DFT results

crystal, system, theory, remark, result
otherwise hydrogen-covered silicon (001)-(2×1) surface with SB steps in the rebonded configuration, "reaction SiH3CH3(g) → SiH2CH3* + H* (dissociative adsorption) at two neighbouring rebonded atoms at a step's foot (bare Si and bare Si), cell cross-section 4.73 nm² parallel to the surface", r2SCAN+rVV10, not checked against measurements, adsorption energy of the reactant before it reacts (negative values mean binding) -0.31 eV; reaction energy relative to the separated reactants -2.54 eV
a-SiO₂ with 4.1 OH/nm², "reaction O-H* + Si2Cl6 → O-Si(SiCl3)Cl2* + HCl (first ligand exchange; SiCl3 = trichlorosilyl), cell cross-section 1.45 nm² parallel to the surface", rev-vdW-DF2//r2SCAN+rVV10, not checked against measurements; one patch of a glass that a learned potential made, "adsorption energy of the reactant before it reacts (negative values mean binding) -0.70 eV; net reaction energy including product desorption, from separated reactants to separated products -0.49 eV; overall reaction energy at the best site found, separated reactants to separated products -0.60 eV; energy change from separated reactants to products still adsorbed on the surface -0.86 eV; product desorption energy 0.37 eV"